Calculated properties

HSE predicts that ZrPd2Ag (space group P4/mmm) (remark: doubtful: it includes the strain energy of another functional's geometry) has an energy of formation of -0.6 eV per atom. r²SCAN gives Ni3Pt5Si8Ge8 (space group I4/mmm) an energy of formation of -0.3 eV per atom. PET-MAD-S 1.6 (machine-learned potential) gives SrZn2F6 (space group P-31m) an energy of formation of -3.2 eV per atom. r²SCAN gives PdAuCu3 (space group C2/c) an energy of formation of -0.1 eV per atom. r²SCAN+SOC predicts that La2AsTe (space group P4/mmm) has an energy of formation of -1.8 eV per atom. SOGGA11 predicts that MoWS3 (space group Pm) has an energy of formation of -0.6 eV per atom. GGA-PBEsol predicts that Y2ScGaC2O2 (space group P2/m) has an energy of formation of -1.6 eV per atom. HSE predicts that ordered Sr0.5Ca0.5Mg4Ge3 (space group I4/mmm) (remark: doubtful: it includes the strain energy of another functional's geometry) has an energy of formation of -0.4 eV per atom. rev-vdW-DF2 predicts that an isolated sheet of CoCrS2Br2 (space group P2_1/m) (1 layer) has an energy of formation of -0.7 eV per atom. DFT-LDA predicts that LuScInF7 (space group Immm) has an energy of formation of -3.7 eV per atom. r²SCAN predicts that Ba3Au2In7 (space group R-3m) has an energy of formation of -0.6 eV per atom. r²SCAN gives Cs2IrCl4I2 (space group I4/mmm) an energy of formation of -1.3 eV per atom. SOGGA gives Au8ZnAl2 (space group P-1) (remark: doubtful: it includes the strain energy of another functional's geometry) an energy of formation of -0.2 eV per atom. SOGGA gives HfTaNbTe6 (space group Cm) (remark: doubtful: it includes the strain energy of another functional's geometry) an energy of formation of -0.5 eV per atom. HSE predicts that Sc6Ir5Pt (space group Cmmm) (remark: doubtful: it includes the strain energy of another functional's geometry) has an energy of formation of -1.2 eV per atom. SCAN predicts that Sr4PSbCl2 (space group P2/m) (remark: doubtful: it includes the strain energy of another functional's geometry) has an energy of formation of -1.8 eV per atom. r²SCAN predicts that Ca2Zn2PS2Cl (space group Imm2) has an energy of formation of -1.3 eV per atom. rVV10 predicts that CuC3NH4I (space group P-1) has an energy of formation of -0.2 eV per atom. GGA-PBEsol gives YZr3 (space group P6_3/mmc) an energy of formation of 0.1 eV per atom. GGA-PBEsol gives ordered Sc4Se2.5S0.5 (space group Immm) an energy of formation of -1.4 eV per atom. GGA-PBEsol predicts that Ti2WP2 (space group P4/mbm) has an energy of formation of -1.0 eV per atom. GGA-PBEsol gives ThOsSi3 (space group I4mm) an energy of formation of -0.7 eV per atom. r²SCAN gives W4Mn (space group I4/m) an energy of formation of 0.1 eV per atom. r²SCAN gives CoCu2Al8 (space group C2/m) an energy of formation of -0.2 eV per atom.